Task: estimate the hybrid DFT (HSE06) result for tetragonal SiS2 (space group I-42d) (at 1.5 GPa).
Answer: electron band mass 0.47 m_0

Q: What does r2SCAN+D3(BJ) give for C8H18N2S4 (space group #12)?
A: The V/N is 10.7 Å³ per atom.

Task: estimate the DFT-PBEsol result for Ta4CuAgGa2 (space group Pm).
Answer: V/N 16.3 Å³ per atom

Task: estimate the hybrid DFT (HSE06) result for ordered Ta0.5Nb0.5W3 (space group #123).
Answer: electronic density of states near the Fermi level (within about 0.2 eV) 0.300 states/eV per atom, modulus of rigidity (Hill average) 128.8 GPa, modulus of elasticity (Hill average) 337.5 GPa, c11 461.8 GPa, c12 243.7 GPa and c13 187.9 GPa

Q: What does DFT (r2SCAN) give for W3VMn8 (space group #156) (-1.2% isotropic strain within the (0001) plane)?
A: The electronic density of states near the Fermi level (within about 0.4 eV) is 1.277 states/eV per atom, the total energy per atom referenced to zero strain is 5.779 meV/atom and the mean in-plane stress (negative in compression) is -6.362 GPa.

Task: estimate the DFT-PBEsol result for Ni5CuSb2 (space group R3m) (R3m order with 25% unlike pairs).
Answer: electronic density of states near the Fermi level (within about 0.4 eV) 0.779 states/eV per atom and energy relative to the R-3m ordering with 100% unlike pairs 94.86 meV/atom

Task: estimate the DFT-PBEsol result for Ba2Cu2Cd2Te5 (space group #12) (remark: doubtful).
Answer: low-frequency dielectric constant 20.1

Task: estimate the MACE-MPA-0 (machine-learned potential) result for Ca3Cu3As2Sb (space group #189).
Answer: wavenumber of the lowest-lying optical phonon at the Brillouin zone centre (negative if imaginary) 60.64 cm⁻¹